orthorhombic Ba2SrHf3O9 (Cmmm, No. 65) was studied in DFT-PBE, where its theoretical energy gap equals 3.66 eV.
Within DFT-PBE, 4H-silicon carbide (P63mc, No. 186) ((0001) plane strained biaxially by +2.4%) is found to have a strain energy per atom of 20.31 meV atom⁻¹ and an average in-plane stress (σxx + σyy)/2 (tensile > 0) of 12.58 GPa.
Within GFN1-xTB (tight binding), rhombohedral SiGe (R3m, No. 160) ((11-20) plane strained biaxially by +1%) is found to have a volume of 23.4 Å3/atom.
Within DFT-PBE, monoclinic Ge3Sc2Se3Te3 (C2/m, No. 12) is found to have a unit-cell edge length a of 12.78 angstrom, a b of 5.785 angstrom, a unit-cell edge length c of 8.143 angstrom, a D_calc of 5.333 g cm⁻³, an average nearest-neighbour interatomic distance of 2.786 angstrom and a β angle of the conventional unit cell of 106.4 degrees.